| Formula | Symmetry | Functional | Result |
|---|---|---|---|
| alpha-KHoW<sub>2</sub>O<sub>8</sub> | - | r²SCAN | average phonon frequency of the K atoms 127 1/cm; average phonon frequency of the Ho atoms 135 1/cm; average phonon frequency of the W atoms 203 1/cm; average phonon frequency of the O atoms 468 1/cm |
| ZnGeAsP | Cc, monoclinic | r²SCAN | average phonon frequency of the Zn atoms 153 1/cm; average phonon frequency of the Ge atoms 195 1/cm; average phonon frequency of the As atoms 185 1/cm; average phonon frequency of the P atoms 308 1/cm |
| SrGeS2 | Pmc21 | r²SCAN | average phonon frequency of the Sr atoms 116 1/cm; average phonon frequency of the Ge atoms 141 1/cm; average phonon frequency of the S atoms 210 1/cm |
| Am<sub>2</sub>Ge<sub>2</sub>O<sub>7</sub> | Fd-3m, cubic | r²SCAN | average phonon frequency of the Am atoms 113 1/cm; average phonon frequency of the Ge atoms 257 1/cm; average phonon frequency of the O atoms 440 1/cm |